intermediate of water-driven cleavage of the Si-O linkage of the SiO$_2$ cluster model Si(OH)F$_2$-OSiH$_3$ in the aqueous phase, no further explicit waters, etchant at 1 mol/L, associative path; at this point: adduct / ωB97M-V/SMD//B3LYP-D4 / Si-O Wiberg bond order (bond to the leaving group): 0.71 / intrinsic atomic orbital charge on the central Si: 2.00 e / intrinsic atomic orbital charge on the leaving O: -1.03 e
aqueous SiH(CH3)2-OSiH3, before any attack on the bond shown by the dash / ωB97M-V/SMD//B3LYP-D4 / Si-O Wiberg bond order (bond to the leaving group): 0.71 / intrinsic atomic orbital charge on the central Si: 1.42 e / intrinsic atomic orbital charge on the leaving O: -1.01 e / HOMO energy: -10.394 eV / LUMO energy (may be a diffuse state): 1.067 eV
the first intermediate in the aqueous cleavage of the Si-O bond of Si(NH2)3-OSiH3 (a cluster model of silicon oxynitride) by HF2⁻ with NH4⁺, 3 further explicit waters, etchant at 1 mol/L, its parts already together, associative path; at this point: adduct / ωB97M-V/SMD//B3LYP-D4 / Si-O Wiberg bond order (bond to the leaving group): 0.65 / intrinsic atomic orbital charge on the central Si: 1.80 e / intrinsic atomic orbital charge on the leaving O: -1.03 e / Si-F Wiberg bond order (new bond): 0.47
first intermediate of Si–O bond scission in SiF$_3$-OSiH$_3$ (SiO$_2$ cluster model) by H$_3$PO$_4$ in water, 1 further explicit water, etchant at 1 mol/L, associative path; at this point: adduct / ωB97M-V/SMD//B3LYP-D4 / Si-O Wiberg bond order (bond to the leaving group): 0.68 / intrinsic atomic orbital charge on the central Si: 2.03 e / intrinsic atomic orbital charge on the leaving O: -1.01 e
the third transition state in the aqueous cleavage of the Si-O bond of Si-OH at a corner of the cube Si8O12, whose other corners bear H (a cluster model of SiO2) by HF2⁻, 3 further explicit waters, etchant at 1 mol/L, associative path; at this point: Si-O breaks / ωB97M-V/SMD//B3LYP-D4 / Si-O Wiberg bond order (bond to the leaving group): 0.22 / intrinsic atomic orbital charge on the central Si: 1.97 e / intrinsic atomic orbital charge on the leaving O: -0.77 e
fifth transition state in the aqueous cleavage of the Si-O bond of Si(NH2)3-OSiH3 (a cluster model of silicon oxynitride) by HF with HCl, 3 further explicit waters, etchant at 1 mol/L, its parts already together, associative path; at this point: Si-O breaks / ωB97M-V/SMD//B3LYP-D4 / Si-O Wiberg bond order (bond to the leaving group): 0.18 / intrinsic atomic orbital charge on the central Si: 1.82 e / intrinsic atomic orbital charge on the leaving O: -0.88 e
second transition state in the aqueous cleavage of the Si-O bond of Si(OH)3-OPO(OH)2 (a cluster model of phosphosilicate glass) by acid hydrolysis with H3O⁺, 3 further explicit waters, etchant at 1 mol/L, associative path; at this point: H transfer / ωB97M-V/SMD//B3LYP-D4 / Si-O Wiberg bond order (bond to the leaving group): 0.40
the third transition state in the aqueous cleavage of the Si-O bond of Si(OSiH3)(OH)2-OSiH3 (a cluster model of SiO2) by HF2⁻, 6 further explicit waters, etchant at 1 mol/L, associative path; at this point: Si-O breaks / ωB97M-V/SMD//B3LYP-D4 / Si-O Wiberg bond order (bond to the leaving group): 0.22 / intrinsic atomic orbital charge on the central Si: 1.93 e / intrinsic atomic orbital charge on the leaving O: -0.87 e
the intermediate in the aqueous cleavage of the Si-O bond of Si(OH)3-OC(O)CH3 (a cluster model of deposited SiO2) by HF2⁻, 3 further explicit waters, etchant at 1 mol/L, associative path; at this point: adduct / ωB97M-V/SMD//B3LYP-D4 / Si-O Wiberg bond order (bond to the leaving group): 0.42 / intrinsic atomic orbital charge on the central Si: 1.91 e / intrinsic atomic orbital charge on the leaving O: -0.66 e / Si-F Wiberg bond order (new bond): 0.50
the first transition state in the aqueous cleavage of the Si-O bond of Si(OH)2-O in the ring Si(OH)2O(SiH2O)3 (a cluster model of SiO2) by HF2⁻ with NH4⁺, 3 further explicit waters, etchant at 1 mol/L, its parts already together, associative path; at this point: Si-F forms and H transfer / ωB97M-V/SMD//B3LYP-D4 / Si-O Wiberg bond order (bond to the leaving group): 0.71 / intrinsic atomic orbital charge on the central Si: 1.91 e / intrinsic atomic orbital charge on the leaving O: -1.01 e / Si-F Wiberg bond order (forming bond): 0.19
intermediate in the aqueous cleavage of the Si-O bond of Si(OSiH3)2(O⁻)-OSiH3 (a cluster model of SiO2 in an alkali) by HF2⁻, 3 further explicit waters, etchant at 1 mol/L, associative path; at this point: adduct / ωB97M-V/SMD//B3LYP-D4 (remark: continuum solvation is poor at so high a charge) / Si-O Wiberg bond order (bond to the leaving group): 0.66 / intrinsic atomic orbital charge on the central Si: 1.88 e / intrinsic atomic orbital charge on the leaving O: -1.02 e / Si-F Wiberg bond order (new bond): 0.46
the second intermediate in the aqueous cleavage of the Si-O bond of SiF3-OSiH3 (a cluster model of SiO2) by OH⁻, 4 further explicit waters, etchant at 1 mol/L, associative path; at this point: adduct / ωB97M-V/SMD//B3LYP-D4 / Si-O Wiberg bond order (bond to the leaving group): 0.54 / intrinsic atomic orbital charge on the central Si: 1.93 e / intrinsic atomic orbital charge on the leaving O: -1.01 e
first transition state in the aqueous cleavage of the Si-O bond of Si(OH)2F-OH by two HF, 3 further explicit waters, etchant at 1 mol/L, its parts already together, associative path; at this point: Si-F forms and 4 H transfers / ωB97M-V/SMD//B3LYP-D4 / Si-O Wiberg bond order (bond to the leaving group): 0.71 / intrinsic atomic orbital charge on the central Si: 1.97 e / intrinsic atomic orbital charge on the leaving O: -0.90 e / Si-F Wiberg bond order (forming bond): 0.21
intermediate in the aqueous cleavage of the Si-O bond of Si(OH)3-OB(OH)2 (a cluster model of borosilicate glass) by HO2⁻ (keeping its O-O bond), 3 further explicit waters, etchant at 1 mol/L, associative path; at this point: adduct / ωB97M-V/SMD//B3LYP-D4 / Si-O Wiberg bond order (bond to the leaving group): 0.54 / intrinsic atomic orbital charge on the central Si: 1.88 e / intrinsic atomic orbital charge on the leaving O: -0.89 e
fourth transition state in the aqueous cleavage of the Si-O bond of Si(OH)F2-OSiH3 (a cluster model of SiO2) by acid hydrolysis with H3O⁺, 2 further explicit waters, etchant at 1 mol/L, associative path; at this point: Si-O breaks / ωB97M-V/SMD//B3LYP-D4 / Si-O Wiberg bond order (bond to the leaving group): 0.21 / intrinsic atomic orbital charge on the central Si: 2.03 e / intrinsic atomic orbital charge on the leaving O: -0.86 e
the third intermediate in the aqueous cleavage of the Si-O bond of SiF3-OSi(OH)3 (a cluster model of SiO2) by H3PO4, 2 further explicit waters, etchant at 1 mol/L, associative path; at this point: adduct / ωB97M-V/SMD//B3LYP-D4 / Si-O Wiberg bond order (bond to the leaving group): 0.37 / intrinsic atomic orbital charge on the central Si: 1.96 e / intrinsic atomic orbital charge on the leaving O: -0.86 e